- CaCu3 [R-3m]: DFT (PBEsol) E_f -0.1 eV/atom
- ScCuGe [P-62m]: vdW-DF (remark: doubtful: it includes the strain energy of another functional's geometry) E_f -0.6 eV/atom
- Hf2Zr4GaSb2 [Amm2]: PET-MAD-S 1.6 (machine-learned potential) E_f -0.7 eV/atom
- Co2ZnGe [P4/mmm]: HSE06 hybrid DFT (remark: doubtful: it includes the strain energy of another functional's geometry) E_f 0.2 eV/atom
- PdPt3S8 [C2/m]: r2SCAN meta-GGA E_f -0.2 eV/atom
- HfV2O7 [Pa-3]: r2SCAN+rVV10 E_f -2.9 eV/atom
- MgZn5STe2Se3 [Pm]: SevenNet-l3i5+D3(BJ) (machine-learned potential) E_f -0.7 eV/atom
- La3ScAs4Te4 [Pm]: r2SCAN meta-GGA E_f -1.4 eV/atom
- ordered GdPd2Si0.5Ge1.5 [Amm2]: HSE06 hybrid DFT E_f -1.0 eV/atom
- CsRbPdSe2 [Imm2]: r2SCAN meta-GGA E_f -1.0 eV/atom
- CoIn6Bi2 [P-62m]: DFT (PBEsol) E_f 0.1 eV/atom
- Au2ZnSiSe4 [Pmn21]: HSE06 hybrid DFT E_f -0.4 eV/atom
- Ga2AsBi [I-42d]: PBEsol+D3(BJ) E_f -0.1 eV/atom
- TiNbMoS6, 2D slab: r2SCAN meta-GGA E_f -1.1 eV/atom
- Zr2TaNb2Fe [C2/m]: WC (remark: doubtful: it includes the strain energy of another functional's geometry) E_f -0.1 eV/atom
- Pd2Te [I4/mmm]: r2SCAN meta-GGA E_f -0.2 eV/atom
- YMn2GeSi [I4mm]: DFT (PBEsol) E_f -0.6 eV/atom
- VO2 [Pbca]: HSE06 hybrid DFT (remark: doubtful: it includes the strain energy of another functional's geometry) E_f -2.6 eV/atom [lab value: V2O4 (P21/c): formation enthalpy -342 kcal/mol, or -2.47 eV/atom (298 K)]
- Zr3SiGe2 [C2/c]: PET-OMAD-S (machine-learned potential) E_f -0.9 eV/atom
- Ba4Ge2O [P21/m]: SevenNet-0 (machine-learned potential) E_f -1.1 eV/atom
- La4Ga2Al [R-3m]: r2SCAN meta-GGA E_f -0.4 eV/atom
- BaSrZrS2Te2 [Cmcm]: PET-OMat-S+D3(BJ) (machine-learned potential) E_f -1.7 eV/atom
- LaGaAl2O6 [P-1]: rMS-RPBEl (remark: doubtful: it includes the strain energy of another functional's geometry) E_f -2.7 eV/atom
- ordered ZrZnGa0.5Al0.5 [P-6m2]: r2SCAN-L (remark: doubtful: it includes the strain energy of another functional's geometry) E_f -0.5 eV/atom
- Ca2MgRh3 [P63/mmc]: r2SCAN+rVV10 E_f -0.4 eV/atom
- Sr3HfFe2O9 [P-3m1]: r2SCAN meta-GGA E_f -2.7 eV/atom
- Li2IrCl6 [R-3], 2D slab, 1 layer: vdW-DF (remark: doubtful: it includes the strain energy of another functional's geometry) E_f -1.2 eV/atom
- ordered Cu2ZnGeS2Te0.5Se1.5 [P1]: DFT (PBEsol) E_f -0.4 eV/atom
- Ba9Bi2AsO3 [P-3m1]: SCAN+rVV10 (remark: doubtful: it includes the strain energy of another functional's geometry) E_f -1.7 eV/atom
- Sr2Hg4In2BiSb [Cm]: r2SCAN+rVV10 (remark: doubtful: it includes the strain energy of another functional's geometry) E_f -0.4 eV/atom
- Ga5ScN6 [C2/m]: PET-MAD-S 1.6 (machine-learned potential) E_f -0.5 eV/atom
- Pd2AgGa [P4/mmm]: DFT-LDA (remark: doubtful: it includes the strain energy of another functional's geometry) E_f -0.4 eV/atom